Simulation summary

* tetragonal BaAuIn2Si in I4mm: DFT-r2SCAN DOS(E_F) (with SOC) 0.31 per eV per atom
* monoclinic CsLuCuTe3 in P2_1/m: r²SCAN+rVV10 DOS(E_F) (with SOC) 0.39 per eV per atom
* monoclinic MnPtTe4 in C2/m: r²SCAN+rVV10 DOS(E_F) (with SOC) 0.33 per eV per atom
* tetragonal V2MoAu in P4/nmm: DFT-r2SCAN DOS(E_F) (with SOC) 0.71 per eV per atom
* Ba4PdPtI2 in P2/m: r²SCAN+rVV10 DOS(E_F) (with SOC) 0.68 per eV per atom
* monoclinic Pd8SbAs2 in C2/m: DFT-r2SCAN DOS(E_F) (with SOC) 0.33 per eV per atom
* Hf3Pd2Cu2As4 in Pm: DFT-r2SCAN DOS(E_F) (with SOC) 0.37 per eV per atom
* Hf5Ru6Al in Immm: DFT-r2SCAN DOS(E_F) (with SOC) 0.19 per eV per atom, cohesive energy E_c including the spin-orbit interaction 6.73 eV/atom
* Ta2NbMo5 in I4/mmm: DFT-r2SCAN DOS(E_F) (with SOC) 0.51 per eV per atom
* tetragonal Rh4Ir4Pt in I4/mmm: DFT-r2SCAN DOS(E_F) (with SOC) 1.16 per eV per atom, cohesive energy E_c including the spin-orbit interaction 5.76 eV/atom
* tetragonal MgPd6Sn in P4/mmm: DFT-r2SCAN DOS(E_F) (with SOC) 0.73 per eV per atom
* La3SiTe2 in Fddd: r²SCAN+rVV10 DOS(E_F) (with SOC) 0.38 per eV per atom